Simulation summary

Crystal	Space group	System	Theory	Remark	Result
bare m-HfO2(-111) surface	-	O atom (bonded to C, and to Hf of the surface; accepting an H bond from O) of intact adsorbed acetylacetone (enol), at a coverage of 0.76/nm²	HSE06 ΔSCF on r2SCAN+rVV10 geometries	not checked against measurements; at best metastable, as a reacted form is lower	O 1s core-level shift vs. C-bonded O in gaseous Hacac -0.60 eV
surface reaction SiOC(CH3)(CHC(CH3)(O))(ads) → acac(ads) + Si(ads) on Mo(111)	-	acac: acetylacetonate	RPBE//rev-vdW-DF2	not checked against measurements	ΔE_rxn (species adsorbed separately) -0.72 eV
tetragonal YAg2	I4/mmm	r2SCAN-optimized geometry	PBEsol + Boltzmann transport with a constant mean free path	the same calculation in r2SCAN missed its lab check	single-band carrier concentration at 295 K from the absolute value of the mean RH 4.91 ×10²² cm⁻³; 295 K Hall mobility per nm of MFP 0.789 cm²/(V s)
hydrogenated amorphous silicon, with 10% H (modelled as H12Si108)	-	one H2O molecule, at one cell's bottleneck, in a ring of 10 Si atoms, centred 1.96 Å from the nearest atom of the undisturbed glass, closest contact O to Si 1.94 Å	transition-state theory on r2SCAN+rVV10	not checked against measurements; a learned potential made the glass; bonds of the glass change; may hold only below about 10^4 Pa; for the intact gas, which may also react with the glass; the gas is partly an ion, which semilocal DFT favours; a lower path may be missing; uncertain by an order of magnitude or more; a real film may be far more permeable	log_10 of the 25 °C dilute-gas permeability through that cell, expressed in mol s⁻¹ m⁻¹ Pa⁻¹ -60.0
CH3CHCH2(ads) on Cu(111)	-	-	rev-vdW-DF2	this method missed its lab check on binding energies	harmonic Gibbs free energy of adsorption at 10 Pa and 200 °C 0.76 eV; harmonic Gibbs free energy of adsorption at 10 Pa and 300 °C 1.00 eV; harmonic Gibbs free energy of adsorption at 10 Pa and 400 °C 1.23 eV
vitreous Si4O5N2	-	reaction Si-N + HF → Si-F + H-N of one molecule with one Si-N bond, N bound to 3 Si is displaced from Si with 1 O and 3 N ligands, at a single representative 1.71 Å bond forming Si–N–Si angles of 113° and 119°	r2SCAN+rVV10	this method missed its lab check on reaction energies; a learned potential made the glass; the attacked bond doesn't fully break	ΔE_rxn (vs. free molecule + empty glass, negative = favourable) 0.29 eV
monoclinic ZrO2 (space group P21/c) in which yttrium substitutes for 6.25% of the cations, filling one by one consecutive cation layers normal to b of the polar phase, and 1.56% of the oxygen sites are left empty to compensate	-	Zr30Y2O63 periodic cell, no epitaxial constraint, relaxed lattice	PBEsol	-	shortest edge length of the pseudo-cubic unit cell 5.149 Å; intermediate pseudocubic lattice constant 5.220 Å; long-axis lattice parameter of the pseudocubic cell 5.312 Å
4H-SiC	-	native carbon interstitial (C(i)), spin magnetic moments of 1 and 2 μB in charge states +1 and 0, respectively	HISS	the spin is unsure; such values missed their lab check	relaxation energy in charge state +1, from the equilibrium geometry of charge state 0 0.50 eV; Huang-Rhys parameter for charge state +1, from the relaxed geometry of charge state 0 6.6; effective phonon energy at charge +1, +1/0 configuration coordinate 71 meV; relaxation energy in charge state 0, from the equilibrium geometry of charge state +1 0.53 eV; Huang-Rhys parameter for charge state 0, from the relaxed geometry of charge state +1 6.6; effective phonon energy at charge 0, +1/0 configuration coordinate 75 meV
non-crystalline SiO2 with 4.1 surface OH groups per square nanometer	-	reaction O-H* + Ti(NMe2)4 → O-Ti(NMe2)3* + HNMe2 (Ti(NMe2)4 = tetrakis(dimethylamido)titanium) at a full inhibitor layer of bis(dimethylamino)dimethylsilane (bound by SiMe2(NMe2)2 + H* → SiC4H12N* + C2H7N; 2.1 per nm²), less one molecule per cell,, 1.45 nm² supercell	optB88-vdW//r2SCAN+rVV10	not checked against measurements; one patch of a glass that a learned potential made; the reference layer relaxed to a lower form; the slab has a lower form	apparent activation energy relative to the separated reactants -0.98 eV; transition-state energy relative to the adsorbed state 0.04 eV; transition-state energy difference between the inhibited and uninhibited surfaces (inhibited − uninhibited, each at its best site) 0.66 eV; reaction energy from the separated reactants to the adsorbed products -1.79 eV; overall energy change of reaction from isolated reactants to isolated products -1.44 eV
amorphous-phase InGaZnO4	-	O atom (bonded to 2 In, 1 Ga and 1 Zn; 3.27 Å from the defect) at an O vacancy (charge 0; the missing O was bonded to 2 In and 1 Zn; nearest metals In at 1.8 Å, In at 1.8 Å, Zn at 2.9 Å, Zn at 3.4 Å and Ga at 3.6 Å)	HSE06 on r2SCAN geometries	such values missed their lab check; a learned potential made the glass	C_Q(¹⁷O) -3.53 MHz
amorphous In2O3	-	O atom (bonded to 4 In; 2.82 Å from the defect) at an O vacancy (charge 0; the missing O was bonded to 4 In; nearest metals In at 1.6 Å, In at 2.1 Å, In at 2.1 Å and In at 2.7 Å)	LAK on r2SCAN geometries	such values missed their lab check; a learned potential made the glass; it may ionize in a larger cell	C_Q(¹⁷O) -2.24 MHz
Si	-	germanium–vacancy pair (Ge(Si)–V(Si)), charge +1, spin 1/2, about Cs symmetry, nucleus: Ge with 3 Si at 2.40 to 2.44 Å, part of the defect, 3.78 Å from the atom with the most spin	r2SCAN on HSE06 geometries	sensitive to the k-mesh	integrated spin magnetization in the atom's Voronoi volume 0.064 electrons
gaseous MoCl4(NCMe)2	-	name: bis(acetonitrile)tetrachloromolybdenum	ωB97M-V//ωB97X-D3(BJ)	the singlet is spin-contaminated, so the true gap is probably about twice this	ΔE(triplet → singlet) excluding zero-point energy 0.33 eV
isolated slab of 6 cation layers cut parallel to the (-201) plane of β-Ga2O3 (space group C2/m)	-	Miller indices referred to a 12.2 × 3.0 × 5.8 Å cell, clean surface	one-shot HSE06 on r2SCAN+rVV10 orbitals and geometries	not checked against measurements; the k-mesh can miss a band edge	electron affinity (EA) based on the bulk conduction band edge, averaged over the top and bottom surfaces 5.05 eV
B* on Al/Sc-terminated Al3Sc(111)	-	-	RPBE//rev-vdW-DF2	the same calculation in rev-vdW-DF2 missed its lab check; the surface itself rearranges; an adsorbed atom has sunk below the surface	E_form using BH3 gas and H2 gas as references -0.06 eV
Sn-substituted Pca2₁ HfO2, 6.25% of cation sites	-	(001) film, -2% epitaxial strain, one Hf30Sn2O64 SQS supercell	LDA	not checked against measurements	a-axis lattice constant 5.082 Å; b-axis lattice parameter 4.878 Å; unit-cell edge c 5.071 Å
porous organosilicate glass (SiCOH) with two methyl groups to three Si (modelled as Si27C18O45H54)	-	reaction Si-O + NH3 → Si-NH2 + H-O of one molecule with one Si-O bond, at one 1.64 Å bond picked for a low transition state, with the attacked Si bonded to 3 O and 1 C, and the leaving O to 2 Si at an angle of 128° to the bond	r2SCAN on r2SCAN+rVV10 geometries	the same calculation in r2SCAN+rVV10 missed its lab check on reaction energies; the glass is a bond-switching model	ΔE_rxn (vs. free molecule + empty glass, negative = favourable) 0.21 eV
the gas-phase dissociative ionization e⁻ + MgH(NMe2) → Mg(NMe2)⁺ + H + 2 e⁻	-	-	B2GP-PLYP-D3(BJ)//ωB97X-D3(BJ)	not checked against measurements; a ground state's spin is unsure	thermochemical threshold Eth(0 K) 9.71 eV
amorphous Si3N4, surface groups: 4.3 NH2/nm² + 4.3 NH/nm²	-	reaction N-H* + MoCl5 → N-MoCl4* + HCl at a full inhibitor layer of acetylacetone (enol) (bound by Hacac + NH2* → C5H7O2* + NH3; 3.4 per nm²), less one molecule per cell,, 1.16 nm² supercell	r2SCAN+rVV10	not checked against measurements; from a constrained structure, not a true saddle; its edge-sharing tetrahedra may be unusually reactive; one patch of a glass that a learned potential made; the slab has a lower form; the true top may be higher	apparent activation energy relative to the separated reactants 0.11 eV; transition-state energy relative to the adsorbed state 1.62 eV; transition-state energy difference between the inhibited and uninhibited surfaces (inhibited − uninhibited, each at its best site) 1.10 eV
sapphire (Al2O3)	-	fluorine-hydrogen pair (F(O)–H(i)), charge -1, spin 1/2, about C1 symmetry, nucleus: O with 4 Al at 1.84 to 2.13 Å, 2.13 Å from the atom with the most spin	PBEsol on HSE06 geometries	this charge is never the stable one	isotropic hyperfine interaction with the oxygen-17 nucleus -90.4 MHz; ¹⁷O anisotropic hfi parameter (A∥ − a)/2 -5.20 MHz; ¹⁷O CQ 2.34 MHz; integrated spin magnetization in the atom's Voronoi volume 0.053 electrons
tetragonal (P4mm) PbTiO3(001) sandwiched between short-circuited Pd(001) electrodes	-	16 cation planes thick, ending in TiO2 below and PbO above, fcc Pd strained to fit the film, abrupt single-domain model, at the top electrode	TASK on r2SCAN+rVV10 geometries	the same calculation in r2SCAN+rVV10 missed its lab check; carriers spilled into the film in r2SCAN+rVV10, so barriers and fields reflect a pinned band edge, not the interface; includes any change in the interface's bonding	change in electron barrier height on polarisation reversal (pointing away from the electrode minus towards it) 0.90 eV
hexagonal GaN	P63mc	Si_Ga at an a-type edge threading dislocation, Burgers vector 1/3⟨11-20⟩, line along [0001], glide plane (1-100), core structure: 8 ring, one defect per 10.4 Å of line	r2SCAN	-	shortest interatomic distance from Si in the bulk crystal (charge state +1) 1.78 Å; net charge on the silicon atom from Löwdin population analysis, for the bulk defect with total charge +1 1.46 e
SiO2/Si(001) stack compressed biaxially by 1.5%	-	O atom (bonded to 2 Si at 1.61 to 1.63 Å with an angle of 166°; 1.6 Å from the defect's centre; 0.4 Å into the amorphous SiO2 from the interface) at a Si dangling bond (backed by two Si and one O) (charge 0; spin moment 1 μB; 0.8 Å into the Si from the interface) in a stack	PBEsol ΔSCF on HSE06 geometries	atoms' shifts narrowly missed their lab check; one small model of the interface; the mean of any spin-split line	O 1s core-level shift relative to the same atom in the defect-free structure 0.00 eV
gas-phase reaction SiH2(NMe2)2 + H2O → SiH2(NMe2)(OH) + HNMe2	-	-	transition-state theory on CCSD(T)//PBE0-D3(BJ)	not checked against measurements; the barrier from the reactants' complex may be much higher	lg(k′/s⁻¹) at 200 °C and 100 Pa coreactant partial pressure, pseudo-first-order -5.6; lg(k′/s⁻¹) at 300 °C and 100 Pa coreactant partial pressure, pseudo-first-order -4.3; lg(k′/s⁻¹) at 400 °C and 100 Pa coreactant partial pressure, pseudo-first-order -3.3